First-principles data

r²SCAN predicts that TiNbP2 in R3m has a density of states within about 0.2 eV of the Fermi level of 0.623 states/eV per atom, a mean Fermi velocity of 3.625 10⁵ m/s, a Drude plasma energy (mean over directions) of 3.862 eV, a Drude plasma energy (in the basal plane) of 3.696 eV, a Drude plasma energy (along c) of 4.175 eV and a resistivity times mean free path, ρλ (mean over directions) of 12.86 10⁻¹⁶ Ω m².

HSE06 predicts that BaAgGa3 in I4mm (+0.8% equibiaxial strain in (001)) has a density of states within about 0.2 eV of the Fermi level of 0.365 states/eV per atom, an energy relative to the unstrained cell of 0.689 meV/atom and a mean in-plane stress, positive in tension of 0.450 GPa.

mBEEF predicts that CaCo3SnGe in P-6m2 (on the lattice of CaRh3SnGe) has a density of states within about 0.2 eV of the Fermi level of 0.614 states/eV per atom and a largest spin moment on one atom of 1.596 μB.

r²SCAN gives TiCu2Al in P4/mmm a density of states within about 0.2 eV of the Fermi level of 0.771 states/eV per atom, a mean Fermi velocity of 3.612 10⁵ m/s, a Drude plasma energy (mean over directions) of 4.842 eV, a Drude plasma energy (in the basal plane) of 3.881 eV, a Drude plasma energy (along c) of 6.342 eV and a resistivity times mean free path, ρλ (mean over directions) of 8.594 10⁻¹⁶ Ω m².